DFT results

According to DLPNO-CCSD(T)/CBS//B3LYP-D4 plus ωB97M-V/SMD solvation, the aqueous cleavage of the Si-N bond of SiF3-NHSiH3 (a cluster model of silicon nitride) by F⁻ with NH4⁺ (3 further explicit waters, etchant at 1 mol/L, its parts already together, associative path) (remark: this method missed its lab check) has a free energy ΔG of the fourth reaction intermediate referenced to infinitely separated reactants (adduct, 25 °C) of -46.8 kJ/mol, a free energy of TS5 (Si-N bond breaking) at 25 °C with respect to the separated reactants of -29.1 kJ/mol and a Gibbs free energy change from the separated reactants to the product complex at 25 °C of -48.5 kJ/mol. According to DD-PBE0, the O<sub>2</sub> interstitial in amorphous Ga-Zn oxide with a cation ratio of Ga:Zn = 1:5 (remark: a learned potential made the glass; not checked against measurements, and a related check on crystals missed) has a standard deviation of the (0/-2) charge transition level across sites adjacent to voids of 0.20 eV, a standard deviation of the (0/-1) charge transition level across sites adjacent to voids of 0.22 eV and a standard deviation of the (-1/-2) charge transition level across sites adjacent to voids of 0.24 eV. According to one-shot HSE06 on r2SCAN+rVV10 orbitals and geometries, a freestanding rutile-type GeO<sub>2</sub> (P42/mnm) nanosheet with (110) faces and a thickness of 4 cation layers ((2×1) cell, NH-for-O substitution at a coverage of 2 per 36 Å² on each side) (remark: not checked against measurements; sensitive to the arrangement of H) has a ΔIP vs. bare film (bulk VBM reference, mean of both surfaces) of -2.11 eV. According to CCSD(T)//PBE0-D3(BJ), the gas-phase reaction BiH2(iPr) → BiH2 + iPr (remark: not checked against measurements) has a bond dissociation enthalpy at 298 K of 186.2 kJ/mol. At the harmonic transition-state theory on optB88-vdW//rev-vdW-DF2 level, the reaction W((CH3)3CN)2(N(CH3)2)2* → W(CH3C(CH2)(CH3)N)((CH3)3CN)(N(CH3)2)2* + H* on Si-terminated tetragonal WSi2(112) (remark: the same calculation in rev-vdW-DF2 missed its lab check on barriers) shows a log10 of the forward rate coefficient in s⁻¹ at 200 °C of -4.4, a log10 of the forward rate coefficient in s⁻¹ at 300 °C of -1.4, a log10 of the forward rate coefficient in s⁻¹ at 400 °C of 0.7, a log10 of the reverse rate constant in s⁻¹ at 300 °C, per site at unit coverages of -9.6 and a common logarithm of the reaction probability per molecule striking the surface from the gas at 300 °C of -0.4. At the r2SCAN level, an O vacancy holding two H in amorphous In-Ga-Zn oxide (In:Ga:Zn = 4:2:3) (electron chemical potential at the CBM, 6 sampled sites that can bind excess electrons) (remark: a learned potential made the glass; not checked against measurements) shows a fraction of sites with thermodynamically stable charge state +2 of 100 %. At the r2SCAN level, a Ga atom (bonded to 4 O; 3.20 Å from the defect) at an O vacancy holding one H (charge -1; as H on metal; the missing O was bonded to 2 In, 1 Ga and 1 Zn; nearest metals In at 2.1 Å, Zn at 2.1 Å, Ga at 2.1 Å, In at 2.2 Å and Zn at 3.3 Å) in a-InGaZnO (In:Ga:Zn = 2:1:3) (remark: not checked against measurements; a learned potential made the glass; metals trap two of the electrons, and in HSE06 such forms are almost never as stable as charge +1; includes a lasting rearrangement of the glass; without the cell's charged background, about 0.2 eV higher per unit of positive charge; with the core hole its sign may differ) shows an initial-state contribution to the Ga 1s binding energy shift from the average over Ga atoms in the defect-free film of 0.13 eV and a defect-induced initial-state shift in the Ga 1s binding energy of the same atom of 0.26 eV. According to transition-state theory on ωB97M-V//r2SCAN+rVV10 with a CCSD(T) cluster correction, the etch step (*Si)3SiH + HCl(g) → (*Si)3SiCl + H2(g) (HCl replacing H) on Si(111), with one H on each top Si atom (1.15 nm² cell) (remark: r2SCAN+rVV10 missed its lab check on barriers) has a log10 of the reaction rate per free site (s⁻¹) from the gas at 1 Torr and 25 °C of -22.2, a log10 of the reaction rate per free site (s⁻¹) from the gas at 1 Torr and 250 °C of -11.3, a log10 of the reaction rate per free site (s⁻¹) from the gas at 1 Torr and 600 °C of -5.4 and a log10 of the kinetic constant in s⁻¹ for the adsorbed molecule passing over the barrier at 25 °C of -15.0. At the PBEsol level, the band of the O-H stretch of weakly hydrogen-bonded OH bonded to Si (one mode per cell) on α-cristobalite SiO<sub>2</sub>(101) with OSi(CH3)3 and OH surface densities of 2.4 and 2.4 nm⁻², respectively (1.6 nm² surface cell) (remark: not checked against measurements; one of several forms of this termination; rough, from few k-points) shows an absolute IR intensity A per cell (E ∥ surface, both directions summed) of 140 km/mol. At the RPBE + transition-state theory with r2SCAN vibrations level, cubic Al<sub>2</sub>Ca in Fd-3m (no deviation from stoichiometry) (remark: the same calculation in r2SCAN missed its lab check on diffusion in compounds; a lower path may exist) shows an activation energy for net-transport (not tracer) diffusion of Ca at 300 °C of 1.93 eV, a log₁₀(D / cm² s⁻¹) for net Ca transport at 100 °C (non-tracer) of -28.1, a log₁₀(D / cm² s⁻¹) for net Ca transport at 300 °C (non-tracer) of -19.0 and a log₁₀(D / cm² s⁻¹) for net Ca transport at 400 °C (non-tracer) of -16.5. At the PBEsol on r2SCAN geometries level, Ru substituting for W at the unstable stacking fault for 1/2[1-11] slip on (110) in cubic wolfram in Im-3m (remark: not checked against measurements) shows an E<sub>seg</sub> at the site nearest the fault plane, negative for binding of -0.725 eV. According to r2SCAN on HSE06 geometries, B on Si's site in 4H-SiC in P63mc (4H polytype, charge 0, spin 1/2, on the hexagonal site of Si, about Cs symmetry, nucleus: C with 1 B at 1.65 Å and 3 Si at 1.91 to 1.92 Å, 3.12 Å from the atom with the most spin, mean of 2 alike) (remark: in a test radical the isotropic part was over 25% off the all-electron value) has an isotropic HFCC for ¹³C of 11.4 MHz and a dipolar ¹³C hyperfine coupling constant T (A∥ = a<sub>iso</sub> + 2T) of 4.68 MHz.